Simulation summary

Compound & Space group & System & Theory & Electron effective mass m* [m_e] \\
\hline
Mo3WTe2S2Se4 & Pm & 2 + 2 superlattice & r²SCAN+D3(BJ) & 0.61 \\